monoclinic LuYTa2O8 (space group P2) by WC (remark: doubtful: it includes the strain energy of another functional's geometry) => E_f -3.31 eV per atom
tetragonal Mg3PdCu8 (space group P-4m2) by MACE-MPA-0 (machine-learned potential) => E_f -0.17 eV per atom
triclinic K4SnO4 (potassium orthostannate) (space group P-1) by MACE-MPA-0 (machine-learned potential) => E_f -1.65 eV per atom
trigonal MnFeCo (space group P3m1) by LDA => E_f -0.05 eV per atom
WSSe (space group P-6m2) by PET-OMat-S (machine-learned potential) (remark: doubtful: it includes the strain energy of another functional's geometry) => E_f -0.65 eV per atom
rhombohedral Cr3PO7 (space group R3m) by PBE => E_f -1.92 eV per atom
orthorhombic Fe2CoAg (space group Pmmm) by PET-OMat-S (machine-learned potential) => E_f 0.23 eV per atom
trigonal Al2AsSb (space group P3m1) by PBE => E_f -0.29 eV per atom